Simulation summary

| compound | space group | case | functional | product ρλ of resistivity and mean free path (constant mean free path, along a) [×10⁻¹⁶ Ω m²] | product ρλ of resistivity and mean free path (constant mean free path, along b) [×10⁻¹⁶ Ω m²] | product ρλ of resistivity and mean free path (constant mean free path, along c) [×10⁻¹⁶ Ω m²] | product ρλ of resistivity and mean free path (constant mean free path, from the conductivity's mean over directions) [×10⁻¹⁶ Ω m²] |
|---|---|---|---|---|---|---|---|
| LuRuGe | Pnma | r2SCAN-optimized geometry with lattice parameters b < a < c | LAK | 27.4 | 10.3 | 14.5 | 14.8 |